Simulation summary

r2SCAN meta-GGA gives CaC6 [P63/mmc] an absorption cross section per unit volume of a small sphere in water from 400 to 700 nm of 65 μm²/μm³ and an absorption cross section per unit volume of a small sphere in water from 700 to 1350 nm of 8.8 μm²/μm³. r2SCAN meta-GGA gives ordered Mg0.5Cd0.5S [C2/m] an energy separation between the two highest valence bands of 0.27 eV. r2SCAN meta-GGA gives Ni12Pt2Ge7 [P-6] an electronic density of states at the Fermi level N(EF) of 0.36 per eV per atom. r2SCAN meta-GGA predicts that Ti5RuRh4 [P4/mmm] has a ⟨V_Bader⟩(Ti) of 9.5 Å3, a ⟨V_Bader⟩(Ru) of 20.1 Å3 and a ⟨V_Bader⟩(Rh) of 19.8 Å3. r2SCAN meta-GGA gives Nb3Ni3Rh2 [Pmmm] a plasma frequency ωp of 4.22 eV, a Fermi-surface rms average of vF of 3.39 ×10⁵ m/s, a ρ·λ of 10.6 ×10⁻¹⁶ Ω m², a minimum plasma energy ħω_p of 3.80 eV, a maximum Drude plasma frequency of 4.66 eV and a ρλ product along the best axis of 8.61 ×10⁻¹⁶ Ω m². r2SCAN+rVV10 predicts that Y3Se4 [C2/m] has an Y 4d PDOS at EF (states/eV/Y atom) of 0.53 and a Se 4p PDOS at EF (states/eV/Se atom) of 0.051. r2SCAN meta-GGA predicts that MnPt2Sn4 [R-3m] has an electronic density of states at the Fermi level N(EF) of 0.23 per eV per atom. r2SCAN+U+rVV10 gives KCdFe2Br8 [C2/m] a distance between the nearest iron and bromine atoms of 2.35 Å, a distance between the nearest cadmium and bromine atoms of 2.74 Å and a distance between the nearest potassium and bromine atoms of 3.30 Å. r2SCAN+rVV10 predicts that SnGe2Se3 [P3m1] has an ab-plane effective electron mass of 0.27 m0 and a c-axis electron effective mass of 0.20 m0. r2SCAN+rVV10 gives Ac4Bi2N2S [C2/m] a Fermi-level density of states g(EF) in the presence of SOC of 0.18 per eV per atom. r2SCAN+rVV10 predicts that C10H8Cl2CoN2 [P-1] has a hole mass mh at 18° off the b-axis of 20 m0. r2SCAN+rVV10 gives Ge4SbTe5 [Immm] (remark: elastically unstable) a mass per unit volume of 6.46 g cm⁻³.